{"compound": "HCl/Ge(100) at a coverage of 3.1 HCl per nm² (starting from the clean p(2×2) buckled-dimer surface)", "system": "recoil ejection of GeCl from the surface, kick along the outward normal to the group GeCl as a whole, which has 3 Ge-Ge bonds to the surface and whose Ge lies 2.03 Å below the highest atom, 1.28 nm² cell at 0 K, one trajectory after a recoil of 6.964 eV", "method": "r2SCAN molecular dynamics", "attractive force drawing GeCl back to the surface after 16.19 fs [eV/Å]": 2.89, "attractive force drawing GeCl back to the surface after 31.59 fs [eV/Å]": 3.48, "attractive force drawing GeCl back to the surface after 51.39 fs [eV/Å]": 1.92, "attractive force drawing GeCl back to the surface after 73.39 fs [eV/Å]": 1.16, "attractive force drawing GeCl back to the surface after 97.59 fs [eV/Å]": 1.05, "attractive force drawing GeCl back to the surface after 128.39 fs [eV/Å]": 0.92}